Computed values

formula, symmetry, case, functional, remark, result
hexagonal silicon carbide, No. 186, "B_C at the (4,1) SF on (0001), 4H polytype, Zhdanov numbers counted towards the Si face, charge -1, relative to its cubic site in the bulk on the polar fault's lower-energy side", r2SCAN (VASP), not checked against measurements; uncertain by about 0.005 eV from the potential step across the fault, "site energy (0.3 Å from the fault's middle towards the anion face, in cubic stacking) 0.035 eV; site energy (2.2 Å from the fault's middle towards the cation face, in cubic stacking) -0.059 eV; site energy (2.8 Å from the fault's middle towards the anion face, in cubic stacking) 0.096 eV; site energy (4.7 Å from the fault's middle towards the cation face, in hexagonal stacking) -0.020 eV; site energy (10.4 Å from the fault's middle towards the anion face, in hexagonal stacking) 0.140 eV"
cubic germanium, No. 227, "Se_Ge at the (111) extrinsic stacking fault, charge 0, relative to its site in the bulk", r2SCAN (VASP), not checked against measurements; the reference site may not be converged, "site energy (1.2 Å from the fault's middle, in cubic stacking) -0.170 eV; site energy (2.0 Å from the fault's middle, in hexagonal stacking) -0.141 eV; site energy (4.5 Å from the fault's middle, in hexagonal stacking) -0.124 eV; site energy (5.3 Å from the fault's middle, in cubic stacking) -0.168 eV; site energy (8.6 Å from the fault's middle, in cubic stacking) -0.044 eV"
cubic gallium arsenide, No. 216, "Al_Ga at the (111) intrinsic stacking fault, charge 0, relative to its site in the bulk", HSE06 on r2SCAN geometries (VASP), not checked against measurements, "site energy (0.4 Å from the fault's middle towards the cation face, in hexagonal stacking) -0.011 eV; site energy (2.9 Å from the fault's middle towards the anion face, in hexagonal stacking) -0.004 eV"
cubic silicon, No. 227, "Se_Si at the (111) extrinsic stacking fault, charge 0, relative to its site in the bulk", r2SCAN (VASP), not checked against measurements, "site energy (1.2 Å from the fault's middle, in cubic stacking) -0.078 eV; site energy (2.0 Å from the fault's middle, in hexagonal stacking) 0.060 eV; site energy (4.3 Å from the fault's middle, in hexagonal stacking) 0.045 eV; site energy (5.1 Å from the fault's middle, in cubic stacking) -0.109 eV; site energy (13.8 Å from the fault's middle, in cubic stacking) 0.007 eV"